| compound | case | method | remark | ⁷¹Ga C_Q [MHz] |
|---|---|---|---|---|
| amorphous Ga2O3 | Ga atom (bonded to 4 O; 3.26 Å from the defect) at an O vacancy holding two H (charge +2; as one H on metal and a hydroxyl; the missing O was bonded to 3 Ga; nearest metals Ga at 1.7 Å, Ga at 2.1 Å, Ga at 2.9 Å, Ga at 3.3 Å and Ga at 3.4 Å) | HSE06 on r²SCAN geometries | such values missed their lab check; a learned potential made the glass | -21.8 |